Calculated properties

r2SCAN with half a core hole run on InGaZnO4 (amorphous), O atom (of a hydroxyl; neighbours Ga at 1.89 Å (which has 4 O), Zn at 2.01 Å (5 O); H at 0.971 Å; 0.97 Å from the defect) at interstitial H (charge +1; as a hydroxyl; nearest metals Zn at 2.2 Å, Ga at 2.4 Å, In at 2.7 Å, Ga at 2.8 Å and In at 2.9 Å) (remark: such values missed their lab check; a learned potential made the glass) finished: O K-edge XAS onset shift vs. the same atom in the defect-free structure = 1.91 eV, O K-edge XAS centroid shift vs. the same atom in the defect-free structure = 1.00 eV
DD-r2SCAN run on alpha-quartz SiO2 (P3221), interstitial Ag, net spin 1 μB at charge 0 and 0 μB at charge -1, in a metastable form at charge 0 (remark: one charge is never the lowest (negative U)) finished: (−1/0) acceptor level above the valence band = 5.71 eV, (−1/0) acceptor level below the conduction band = 4.87 eV
transition-state theory on HSE06-D3(BJ)//r2SCAN+rVV10 run on amorphous HfO2 with 6.7 OH per nm², H2O adsorbed on a full inhibitor layer of butylamine (bound by BuNH2 + OH* → C4H10N* + H2O; 4.2 per nm²), 1.19 nm² cell, gas at 10 Pa (remark: r2SCAN+rVV10 missed its lab check on layers' densities and losses; one patch of a glass that a learned potential made) finished: lg θ_eq for molecular adsorption at 250 °C, with no reactions considered = -5.2
RPBE ΔSCF on r2SCAN+rVV10 geometries run on Ru(0001), with a quarter layer of O in hcp hollows (2×2), O atom (in Cl3MoO; bonded to Mo) of reacted MoOCl4 (split into Cl3MoO (on O and Ru) and Cl (on Ru)), coverage 0.99 per nm² (remark: its lab check passed, but had no case like this; other products may be lower) finished: binding energy E_b of the oxygen 1s level with respect to the Fermi energy after calibration to one experimental line = 530.13 eV